Calculated properties

* Rh(CH2CHCHCH2)/Rh(100): rev-vdW-DF2 shortest Rh(adsorbate)–Rh(surface) bond length 2.49 Å, minimum bond length from adsorbed-species carbon to surface rhodium 2.10 Å, r_max(Rh–C), adsorbate-internal bonds 2.18 Å, maximum C-C bond length within the adsorbate 1.46 Å